Q: What does r2SCAN meta-GGA give for an O atom (neighbours Zn at 1.91 Å (which has 4 O), Zn at 1.91 Å (4 O), In at 2.06 Å (4 O); H at 2.27 Å; 2.27 Å from the defect) at interstitial H (charge 0; as H on metal; nearest metals Zn at 1.7 Å, In at 2.4 Å, Zn at 2.7 Å, Zn at 3.0 Å and Zn at 3.8 Å) in reduced-density amorphous InGaZnO4 (ρ = 5.53 g cm⁻³) (remark: a learned potential made the glass; the structure isn't a minimum in HSE06; this form is never the stable one in HSE06)?
A: The s-orbital spin population in the atom's PAW sphere is 0.006 electrons and the atomic p spin population (PAW sphere) is 0.096 electrons.